PBE0 gives Cs₂TeO₄ [Pnma] a ΔEf of -1.40 eV/atom.